* AlBiNi6 [Pmm2]: DFT (PBE) volume 12.7 Å³/atom
* BrCl2Na3 [P-6m2], ε_biax = -3% in the (0001) plane: DFT (r2SCAN) energy relative to the unstrained cell 8.873 meV/atom, mean in-plane stress, positive in tension -1.882 GPa
* Zr4CN3 [Pm-3m], at 7.5 GPa: DFT (r2SCAN) Poisson's ratio (Hill average) 0.235, longitudinal speed of sound in a polycrystal 8.573 km/s, transverse speed of sound in a polycrystal 5.046 km/s, elastic Debye temperature 728.0 K
* O8TiV2W [P2/m], external pressure of 2 GPa: DFT (PBE) lattice constant a 4.677 Å, lattice constant b 2.898 Å, lattice constant c 9.354 Å, density 6.046 g/cm³, mean distance to the nearest neighbour 1.935 Å, shortest distance from V to its first shell of neighbours 1.901 Å